Cd3Tb (P63/mmc) / r²SCAN / B0 64 GPa